formula & system & method & remark & result \\
\hline
cleavage of the Ga–O bond by H2O2 (O–O bond retained) in water for the Ga(OH)F(H2O)-OGa(OH)2(H2O) cluster model of Ga2O3 & 3 additional explicit water molecules, 1 M etchant, pathway in which the metal first binds the incoming group & LC-ωPBE-D3(BJ)/SMD//B3LYP-D4 & this method missed its lab check; the metal has fewer neighbors than in many solids, so may react far more easily than its film; the metal may hold too few waters; ωB97M-V's barriers on metals are below measured ones; forms with a further bridge, which can be much lower, were left out & Gibbs free energy barrier at 25 °C (largest rise from the reactants or any preceding minimum) 37.9 kJ mol⁻¹; common logarithm of the transition-state theory (TST) rate per bond per second in 1 molar etchant at 25 °C 6.1 \\
reaction in water in which HF and H3O⁺ jointly split the Sn–N bond of a SnF3-NHSn(OH)3 cluster mimicking an oxidized tin nitride surface & 1 M pre-complexed etchant, +3 explicit H2O, new metal-ligand bond forms first & PBE0-D3(BJ)/SMD//B3LYP-D4 & this method missed its lab check; the metal has fewer neighbors than in many solids, so may react far more easily than its film; the metal may hold too few waters; ωB97M-V's barriers on metals are below measured ones; forms with a further bridge, which can be much lower, were left out & Gibbs free energy barrier at 25 °C (largest rise from the reactants or any preceding minimum) 98.1 kJ mol⁻¹; log10 of the reaction rate per bond in 1/s from the Eyring equation at 25 °C with the preassociated etchant complex at 1 M -4.4 \\
aqueous-phase oxidation of the Ge-Ge bond of GeH2(OH)-GeH3 (Ge cluster model) by PAA + HF & extra explicit H2O: 3, etchant: 1 M and preassociated, oxidation: multistep & ωB97M-V/SMD//B3LYP-D4 & this method missed its lab check; probably too high, as this functional overestimates saddles with a long O-O bond; ωB97M-V's barriers for Ge and SiGe are far above those from measured etch rates & Gibbs free energy barrier at 25 °C (largest rise from the reactants or any preceding minimum) 110.2 kJ mol⁻¹; log10 of the reaction rate per bond in 1/s from the Eyring equation at 25 °C with the preassociated etchant complex at 1 M -6.5 \\
aqueous oxidation of the Si-Si bond of Si(AsH2)(SiH3)(OH)-SiH3 (a cluster model of silicon with arsenic) by H2O2 & 3 more waters included explicitly, 1 mol dm⁻³ etchant, oxidation proceeds stepwise & ωB97M-V/SMD//B3LYP-D4 & this method missed its lab check & Gibbs free energy barrier at 25 °C (largest rise from the reactants or any preceding minimum) 93.0 kJ mol⁻¹; common logarithm of the transition-state theory (TST) rate per bond per second in 1 molar etchant at 25 °C -3.5; log10 k_Eyring (second order, per bond, k in L mol⁻¹ s⁻¹, dilute limit, 25 °C) -3.5 \\
W–O bond cleavage in WO2(OH)-OWO2OH (a cluster model of WO3) by OH⁻ in aqueous solution & 6 additional explicit water molecules, 1 M etchant, hydrolysis & r2SCAN-D4/SMD//B3LYP-D4 & this method missed its lab check; the metal has fewer neighbors than in many solids, so may react far more easily than its film; the metal may hold too few waters; ωB97M-V's barriers on metals are below measured ones; forms with a further bridge, which can be much lower, were left out & Gibbs free energy barrier at 25 °C (largest rise from the reactants or any preceding minimum) 38.0 kJ mol⁻¹; common logarithm of the transition-state theory (TST) rate per bond per second in 1 molar etchant at 25 °C 6.1 \\
the aqueous cleavage of the Si-N bond of Si(NH2)F2-N(SiH3)2 (a cluster model of silicon nitride) by HO2⁻ (keeping its O-O bond) & 3 further explicit waters, etchant at 1 mol/L, an alternative to the lowest path found, associative path & LC-ωPBE-D3(BJ)/SMD//B3LYP-D4 & this method missed its lab check; rough, as a constrained structure stands in for a saddle; ωB97M-V's Si-N barriers are far below those from measured etch rates & Gibbs free energy barrier at 25 °C (largest rise from the reactants or any preceding minimum) 49.8 kJ mol⁻¹ \\
the aqueous cleavage of the Si-O bond of Si(OH)2F-OSi(OH)3 (a cluster model of SiO2) by H3PO4 & no further explicit waters, etchant at 1 mol/L, associative path & PBE0-D3(BJ)/SMD//B3LYP-D4 & this method missed its lab check & Gibbs free energy barrier at 25 °C (largest rise from the reactants or any preceding minimum) 61.8 kJ mol⁻¹; common logarithm of the transition-state theory (TST) rate per bond per second in 1 molar etchant at 25 °C 2.0 \\
aqueous cleavage of the Si-O bond of Si(OSi(OH)3)F2-OSi(OH)3 (a cluster model of SiO2) by acid hydrolysis with H3O⁺ & associative pathway, 3 additional explicit waters, etchant concentration 1 mol/L & LC-ωPBE-D3(BJ)/SMD//B3LYP-D4 & this method missed its lab check; probably too high, as the hydronium must stay beside the bond & Gibbs free energy barrier at 25 °C (largest rise from the reactants or any preceding minimum) 78.1 kJ mol⁻¹; common logarithm of the transition-state theory (TST) rate per bond per second in 1 molar etchant at 25 °C -0.9 \\
the aqueous oxidation of the Ge-Si bond of Ge(OH)-Si at a corner of a ten-atom cage cut from silicon and capped with H, as on a (111) face, with Si elsewhere (a cluster model of SiGe) by HO2⁻ & 3 further explicit waters, etchant at 1 mol/L, multistep oxidation & r2SCAN-D4/SMD//B3LYP-D4 & this method missed its lab check; ωB97M-V's barriers for Ge and SiGe are far above those from measured etch rates & Gibbs free energy barrier at 25 °C (largest rise from the reactants or any preceding minimum) 25.1 kJ mol⁻¹; common logarithm of the transition-state theory (TST) rate per bond per second in 1 molar etchant at 25 °C 8.4 \\
the aqueous cleavage of the Si-Si bond of SiH2-SiH2 in the ring SiH2(SiH2)5 (a cluster model of amorphous silicon) by HF & 3 further explicit waters, etchant at 1 mol/L, associative path & LC-ωPBE-D3(BJ)/SMD//B3LYP-D4 & this method missed its lab check & Gibbs free energy barrier at 25 °C (largest rise from the reactants or any preceding minimum) 114.5 kJ mol⁻¹; common logarithm of the transition-state theory (TST) rate per bond per second in 1 molar etchant at 25 °C -7.3 \\
aqueous-phase HF2⁻ attack cleaving the B–O linkage of a B(OH)2-OSi(OH)3 cluster representing borosilicate glass & with 1 more explicit water and 1 M etchant, adduct-forming associative path & LC-ωPBE-D3(BJ)/SMD//B3LYP-D4 & this method missed its lab check; with so few waters the barrier may be far off & Gibbs free energy barrier at 25 °C (largest rise from the reactants or any preceding minimum) 54.2 kJ mol⁻¹; common logarithm of the transition-state theory (TST) rate per bond per second in 1 molar etchant at 25 °C 3.3 \\
Si–O bond cleavage in SiF3-OSi(OH)3 (a cluster model of SiO2) by OH⁻ in aqueous solution & 4 additional explicit water molecules, 1 M etchant, associative mechanism, second alternative to the lowest pathway found & ωB97M-V/C-PCM//B3LYP-D4 & this method missed its lab check & Gibbs free energy barrier at 25 °C (largest rise from the reactants or any preceding minimum) 67.6 kJ mol⁻¹ \\
aqueous Si-N acid hydrolysis of SiF3-NHSiH3 (SiN cluster model) with H3O⁺ & no further explicit waters, etchant at 1 mol/L, associative path & ωB97M-V/C-PCM//B3LYP-D4 & this method missed its lab check; with so few waters the barrier may be far off; ωB97M-V's Si-N barriers are far below those from measured etch rates & Gibbs free energy barrier at 25 °C (largest rise from the reactants or any preceding minimum) 94.7 kJ mol⁻¹; common logarithm of the transition-state theory (TST) rate per bond per second in 1 molar etchant at 25 °C -3.8 \\
Ge–N bond cleavage in GeF3-NH2 (a cluster model of an oxidized germanium nitride surface) by OH⁻ in aqueous solution & associative pathway, 3 additional explicit waters, etchant concentration 1 mol/L & PBE0-D3(BJ)/SMD//B3LYP-D4 & this method missed its lab check & Gibbs free energy barrier at 25 °C (largest rise from the reactants or any preceding minimum) 46.7 kJ mol⁻¹; common logarithm of the transition-state theory (TST) rate per bond per second in 1 molar etchant at 25 °C 4.6 \\
the aqueous cleavage of the B-O bond of BF2-OSi(OH)3 (a cluster model of borosilicate glass) by H2PO4⁻ & 3 further explicit waters, etchant at 1 mol/L, an alternative to the lowest path found, associative path & ωB97M-V/C-PCM//B3LYP-D4 & this method missed its lab check; rough, as a constrained structure stands in for a saddle & Gibbs free energy barrier at 25 °C (largest rise from the reactants or any preceding minimum) 83.1 kJ mol⁻¹ \\
silicon nitride wet-etch step in which H2O cleaves the Si-N bond of the model cluster Si(OH)3-NHSiH3 in aqueous solution & with 1 more explicit water, in pure H2O, adduct-forming associative path & DLPNO-CCSD(T)/CBS//B3LYP-D4 plus ωB97M-V/SMD solvation & this method missed its lab check; ωB97M-V's Si-N barriers are far below those from measured etch rates & Gibbs free energy barrier at 25 °C (largest rise from the reactants or any preceding minimum) 109.0 kJ mol⁻¹; log10 of the reaction rate per bond in 1/s from the Eyring equation for pure water at 25 °C -6.3 \\
aqueous-phase Si–O bond cleavage of Si(NH2)3–OSiH3 (silicon oxynitride cluster) by HF alongside H3PO4 & associative reaction path, 1 M etchant as a preformed complex, 3 added explicit waters & r2SCAN-D4/SMD//B3LYP-D4 & this method missed its lab check; probably overstates the barrier, as another protonated group would leave first; a deeper minimum may come first, from which it would be higher & Gibbs free energy barrier at 25 °C (largest rise from the reactants or any preceding minimum) 96.5 kJ mol⁻¹; log10 of the reaction rate per bond in 1/s from the Eyring equation at 25 °C with the preassociated etchant complex at 1 M -4.1 \\
aqueous cleavage of the Sn-O bond of Sn(CH3)2(OH)-OSn(OH)2CH3 (a cluster model of a tin-oxo resist) by OH⁻ & 3 additional explicit water molecules, 1 M etchant, hydrolysis & ωB97M-V/SMD//B3LYP-D4 & this method missed its lab check; rough, as its top isn't a saddle; the metal has fewer neighbors than in many solids, so may react far more easily than its film; the metal may hold too few waters; ωB97M-V's barriers on metals are below measured ones; forms with a further bridge, which can be much lower, were left out & Gibbs free energy barrier at 25 °C (largest rise from the reactants or any preceding minimum) 16.0 kJ mol⁻¹; common logarithm of the transition-state theory (TST) rate per bond per second in 1 molar etchant at 25 °C 10.0 \\
H2O attack on the Si–Si bond of the silicon model cluster SiH3–SiH3 in aqueous solution & 1 extra explicit H2O, pure water, direct path, no adduct & LC-ωPBE-D3(BJ)/SMD//B3LYP-D4 & this method missed its lab check & Gibbs free energy barrier at 25 °C (largest rise from the reactants or any preceding minimum) 169.0 kJ mol⁻¹; log10 of the reaction rate per bond in 1/s from the Eyring equation for pure water at 25 °C -16.8 \\
the aqueous cleavage of the Si-O bond of Si(OSiH3)F2-OSiH3 (a cluster model of SiO2) by OH⁻ & 6 further explicit waters, etchant at 1 mol/L, associative path & PBE0-D3(BJ)/SMD//B3LYP-D4 & this method missed its lab check & Gibbs free energy barrier at 25 °C (largest rise from the reactants or any preceding minimum) 66.2 kJ mol⁻¹; common logarithm of the transition-state theory (TST) rate per bond per second in 1 molar etchant at 25 °C 1.2 \\
aqueous cleavage of the Si-Si bond of Si(OH)3-SiH2CH3 (a cluster model of carbon-doped silicon) by F⁻ & associative alternative to the lowest reaction path identified, at 1 M etchant with 3 more explicit waters & LC-ωPBE-D3(BJ)/SMD//B3LYP-D4 & this method missed its lab check & Gibbs free energy barrier at 25 °C (largest rise from the reactants or any preceding minimum) 101.7 kJ mol⁻¹ \\
the aqueous oxidation of the Si-Ge bond of Si(GeH3)2(OH)-GeH3 (a cluster model of SiGe) by H2O2 with F⁻ & 3 further explicit waters, etchant at 1 mol/L, its parts already together, multistep oxidation & r2SCAN-D4/SMD//B3LYP-D4 & this method missed its lab check; ωB97M-V's barriers for Ge and SiGe are far above those from measured etch rates & Gibbs free energy barrier at 25 °C (largest rise from the reactants or any preceding minimum) 53.4 kJ mol⁻¹; log10 of the reaction rate per bond in 1/s from the Eyring equation at 25 °C with the preassociated etchant complex at 1 M 3.4 \\
aqueous cleavage of the Si-N bond of Si(NHSiH3)2(OH)-NHSiH3 (a cluster model of silicon nitride) by acetic acid & associative pathway, 3 additional explicit waters, etchant concentration 1 mol/L & ωB97M-V/C-PCM//B3LYP-D4 & this method missed its lab check; ωB97M-V's Si-N barriers are far below those from measured etch rates & Gibbs free energy barrier at 25 °C (largest rise from the reactants or any preceding minimum) 65.4 kJ mol⁻¹; common logarithm of the transition-state theory (TST) rate per bond per second in 1 molar etchant at 25 °C 1.3 \\
oxidation in aqueous solution of the Si-Si bond in Si(OH)F-Si on an edge of a ten-silicon-atom cage capped with H, mimicking a (100) face, by CH3C(O)OOH together with HF & extra explicit H2O: 3, etchant: 1 M and preassociated, oxidation: multistep & ωB97M-V/C-PCM//B3LYP-D4 & this method missed its lab check & Gibbs free energy barrier at 25 °C (largest rise from the reactants or any preceding minimum) 66.9 kJ mol⁻¹; log10 of the reaction rate per bond in 1/s from the Eyring equation at 25 °C with the preassociated etchant complex at 1 M 1.1 \\